First-principles data

formula; space group; theory; volume [Å³/atom]
tetragonal Ga3 La2 Y1; P4/mmm; r²SCAN+SOC; 25.4
In3Al2SbS6; C2/m; DFT-PBEsol; 21.3